OFR2 run on cubic AsTe in No. 225, -1% uniaxial strain along [001] finished: density of states within about 0.2 eV of the Fermi energy = 0.495 states/eV per atom, mean Fermi speed = 15.27 10⁵ m/s, strain energy per atom = 1.133 meV per atom, uniaxial stress σ (positive in tension) = -1.521 GPa
WC run on MnSbS2Br in C2/m finished: magnetic moment per atom = 1.00 μB per atom
r²SCAN+rVV10 run on Mo2Re2S3Te5 in P3m1, at 2 GPa finished: density of states within about 0.4 eV of the Fermi energy = 0.386 states/eV per atom, spin polarisation of the electronic states near the Fermi level = 21.08 %, maximum local spin moment = 0.610 μB
rVV10 run on triclinic C6H14Cl2N2O2Zn in No. 2, at 3 GPa (remark: doubtful) finished: hole effective mass (harmonic mean over directions) = 4.277 m0